First-principles data

linear response in PBEsol run on L12-ordered AgAu3 finished: electron-phonon coupling parameter λel-ph = 0.16
linear response in PBEsol run on titanium monotelluride (space group P4/nmm) finished: electron-phonon coupling parameter λel-ph = 0.31
linear response in PBEsol run on MgPt (space group P4/mmm) finished: electron-phonon coupling parameter λel-ph = 0.12
linear response in PBEsol run on TiPd2Pt (space group I4/mmm) finished: electron-phonon coupling parameter λel-ph = 0.13
linear response in PBEsol run on Nb5Bi2 (space group I4/mmm) finished: electron-phonon coupling parameter λel-ph = 0.61
linear response in PBEsol run on TiSiS (space group P4/nmm) finished: electron-phonon coupling parameter λel-ph = 0.14
linear response in PBEsol run on YZn2 (space group Imma) finished: electron-phonon coupling parameter λel-ph = 0.44
linear response in PBEsol run on YbPtSn (space group P-62m) finished: electron-phonon coupling parameter λel-ph = 0.24
linear response in PBEsol run on Zr3Ga (space group Pm-3m) finished: electron-phonon coupling parameter λel-ph = 0.43
linear response in r2SCAN run on DyPt2Be3 (space group P6/mmm) finished: electron-phonon coupling parameter λel-ph = 0.59
linear response in PBEsol run on YPt5P (space group P4/mmm) finished: electron-phonon coupling parameter λel-ph = 0.19
linear response in PBEsol run on RuSn2 (space group I4/mcm) finished: electron-phonon coupling parameter λel-ph = 0.60
linear response in PBEsol run on LaTh2 (space group R-3m) finished: electron-phonon coupling parameter λel-ph = 0.76
linear response in PBEsol run on Ba3Au (space group R-3m) finished: electron-phonon coupling parameter λel-ph = 0.26
linear response in PBEsol run on Ac3PdPt2Sn3 (space group P-62m) finished: electron-phonon coupling parameter λel-ph = 0.26
linear response in PBEsol run on W3Be2B2 (space group Immm) finished: electron-phonon coupling parameter λel-ph = 0.41
linear response in PBEsol run on BaPd5 (space group P6/mmm) finished: electron-phonon coupling parameter λel-ph = 0.36
linear response in PBEsol run on YAl2Si2 (space group P-3m1) finished: electron-phonon coupling parameter λel-ph = 0.26
linear response in PBEsol run on ScIr2Si2 (space group I4/mmm) finished: electron-phonon coupling parameter λel-ph = 0.35
linear response in PBEsol run on SrCd3Ge (space group I4mm) finished: electron-phonon coupling parameter λel-ph = 0.26
linear response in PBEsol run on BaAlSi (space group P-6m2) finished: electron-phonon coupling parameter λel-ph = 0.70
linear response in PBEsol run on ScNi2Si2 (space group I4/mmm) finished: electron-phonon coupling parameter λel-ph = 0.33
linear response in PBEsol run on La3IrPt2Sn3 (space group P-62m) finished: electron-phonon coupling parameter λel-ph = 0.22
linear response in PBEsol run on CoAlSi (space group F-43m) finished: electron-phonon coupling parameter λel-ph = 0.62